Calculations on Tl4UO5 (I4/m) with HSE yield a calculated electronic band gap of 2.5 eV.

With HSE, we obtain for TlVO2F2 (P21/m) a calculated electronic band gap of 2.8 eV.

With HSE, we obtain for RhPS (Pca21) a calculated electronic band gap of 2.2 eV.

With HSE, we obtain for Cs4SnS4 (P42/nmc) a calculated electronic band gap of 3.5 eV.

Calculations on Rb2HgSe (Fm-3m) with r2SCAN+rVV10 yield a calculated electronic band gap of 2.3 eV.

Calculations on Bi2CdGeO6 (P21/c) with r²SCAN yield a calculated electronic band gap of 2.6 eV.

Calculations on Y2InNpO8 (Cmmm) with HSE yield a calculated electronic band gap of 2.8 eV.

With r²SCAN, we obtain for K2Cu3RuF12 (C2) a calculated electronic band gap of 0.7 eV.

Calculations on BaPb2(BO3)2 (P-3) with HSE yield a calculated electronic band gap of 4.3 eV.

With HSE, we obtain for C12H12N4S2 (P21/c) a calculated electronic band gap of 3.8 eV.

With HSE, we obtain for Na2ReN3 (Cmc21) a calculated electronic band gap of 2.7 eV.

Calculations on thallium lead iodide (TlPbI3) (Cmcm) with HSE yield a calculated electronic band gap of 2.8 eV. Experiment gives TlPbI3 (Cmcm) a band gap of 2.3 eV (indirect).

With r²SCAN, we obtain for Li3AsSe4 (Pmn21) a calculated electronic band gap of 1.7 eV.

With r²SCAN, we obtain for Co3Si (Pmmn) a calculated electronic band gap of 0.0 eV. When Co3Si (phase not stated) is measured, the band gap is 0 eV (metallic, no gap).

With HSE, we obtain for Mg3In2Cl8 (C2/m) a calculated electronic band gap of 4.3 eV.

With r²SCAN, we obtain for Mn2Pd8Bi (C2/m) a calculated electronic band gap of 0.0 eV.